First-principles data

Compound & Symmetry & Case & Method & Remark & Result & measured \\
\hline
SnZnAg2Se3Te & Cm, No. 8 & - & DFT (PBEsol) & - & lowest optical phonon at the zone centre (negative if imaginary) 31.37 cm⁻¹ & - \\
intermetallic Fe5Co2Pd & R3m, No. 160 & - & DFT (PBEsol) & - & net magnetic moment 2.12 μB/atom & - \\
ruthenium palladium aluminum germanide (Ru3Pd3Al5Ge) & Cmm2, No. 35 & - & PET-OMAD-S (machine-learned potential) & - & volume 13.6 Å³/atom & - \\
orthoenstatite-type MgGeO3 & - & - & HSE06 hybrid DFT & - & lowest optical phonon at the zone centre (negative if imaginary) 59.93 cm⁻¹ & - \\
intermetallic Mn5Co6Zn & Cmmm, No. 65 & - & DFT (PBEsol) & - & net magnetic moment 1.59 μB/atom & - \\
Ga2Se2S & Cm, No. 8 & cell parameters taken from Sb2Se2S & sX-LDA & doubtful: a control may not isolate what it is meant to, or may not be quite as described & computed smallest direct gap 0.834 eV; hole mass (harmonic mean over directions) 0.617 m_e & - \\
intermetallic MnPt7 & R-3m, No. 166 & - & r2SCAN meta-GGA & - & bulk modulus 250 GPa & - \\
intermetallic Fe14CoNi & I4/mmm, No. 139 & - & PBEsol+DMFT & - & largest lasting moment of a d shell in the paramagnet 1.849 μB; largest instantaneous moment of a d shell 2.374 μB & - \\
C2HgN2Se2 & C2/m, No. 12 & at 1 GPa & HSE06+D3 & - & computed band gap 2.86 eV & - \\
GeH3Br & Cmc21, No. 36 & - & rVV10 & - & computed smallest direct gap 3.663 eV & - \\
barium ruthenium mercury oxide (Ba2RuHgO6) & Fm-3m, No. 225 & - & DFT (PBEsol) & - & density of states within about 0.2 eV of the Fermi level 0.540 states/eV per atom; spin polarisation near the Fermi level 98.57 %; shear modulus (Hill average) 29.13 GPa; Young's modulus (Hill average) 81.14 GPa; elastic constant C11 175.6 GPa; elastic constant C12 101.2 GPa & - \\
intermetallic V2W2Mo3 & C2/m, No. 12 & - & DFT (PBEsol) & - & formation energy -0.10 eV/atom & - \\
SnGe2SeTe2 & P-3m1, No. 164 & - & r2SCAN meta-GGA & - & lattice constant a 4.227 Å; lattice constant c 10.39 Å; density 6.178 g/cm³; mean distance to the nearest neighbour 2.951 Å; shortest distance from Te to its first shell of neighbours 2.981 Å; longest distance from Te to its first shell of neighbours 3.140 Å & - \\
scandium titanium manganese oxide (ScTi2MnO6) & R3, No. 146 & - & r2SCAN meta-GGA & - & density 4.449 g/cm³; mean distance to the nearest neighbour 1.979 Å; lattice constant a 5.221 Å; lattice constant c 13.83 Å; mean distance from the Mn site to its 6 nearest neighbours 2.195 Å & - \\
InScN2 & P-3m1 & - & DFT-LDA & - & mean electron effective mass 0.17 m_e & - \\
Fe2TeS6 & P42/mnm, No. 136 & at 15 GPa & DFT-LDA & - & net magnetic moment 0.25 μB/atom & - \\
Sn3Bi2Se6 & P-31m & - & r2SCAN meta-GGA & - & density 6.351 g/cm³; mean distance to the nearest neighbour 2.982 Å; lattice constant a 7.149 Å; lattice constant c 7.371 Å; mean distance from the Bi site to its 6 nearest neighbours 2.967 Å & Sn3Bi2Se6 (orthorhombic): density 6.883 g/cm³ (calculated from X-ray cell) \\
silver niobium tungsten oxide (AgNbWO6) & P-421m, No. 113 & - & HSE06 hybrid DFT & - & computed smallest direct gap 3.849 eV; median energy of the optical transitions 7.796 eV & - \\
palladium carbide (Pd2C) & I4/mcm, No. 140 & cell parameters taken from Pd2B & HSE06 hybrid DFT & - & computed band gap 0.00 eV & - \\
intermetallic Co3Pt3Cu & Cm, No. 8 & - & DFT (PBEsol) & - & formation energy -0.02 eV/atom & - \\
BiIn5S2Te7 & Cm & - & rVV10 & - & mean distance from the In site to its first shell of neighbours 3.048 Å & - \\
gallium aluminum arsenide (Ga2AlAs3) & C222, No. 21 & - & HSE06 hybrid DFT & - & computed smallest direct gap 1.779 eV & - \\
HgPb4S4Te & I4/m, No. 87 & - & MACE-MPA-0 (machine-learned potential) & - & lowest optical phonon at the zone centre (negative if imaginary) 14.68 cm⁻¹ & - \\
TaWIr3Co3 & Amm2 & - & HSE06 hybrid DFT & - & formation energy -0.36 eV/atom & - \\